Calculated properties

We ran ωB97X-D3(BJ) on the gas-phase adduct of SnCl₂ with CH₃SH preceding protonolysis to Sn(CH₃S)Cl and HCl (2S+1 = 1) and found that its H–Cl distance (bond formed in the reaction) is 3.24 Å and its Mayer bond order of the H–Cl bond formed in the reaction is 0.00. When the gas-phase TS for protolytic formation of Si(OH)₄ from SiCl(OH)₃ and H₂O with release of HCl (reaction path with spin multiplicity 1) is calculated with ωB97X-D3(BJ), the H-Cl distance (forming bond) is 2.13 Å and the forming-bond H-Cl Mayer BO is 0.12. When the gas-phase TS for protolytic formation of SiCl(NH₂)₃ from SiCl₂(NH₂)₂ and NH₃ with release of HCl (reaction path with spin multiplicity 1) is calculated with ωB97X-D3(BJ), the H-Cl distance (forming bond) is 1.55 Å and the forming-bond H-Cl Mayer BO is 0.58. We ran ωB97X-D3(BJ) on the gas-phase adduct of RuCl₂(CO)₃ with HI preceding protonolysis to RuClI(CO)₃ and HCl (2S+1 = 1) and found that its H–Cl distance (bond formed in the reaction) is 2.57 Å and its Mayer bond order of the H–Cl bond formed in the reaction is 0.03.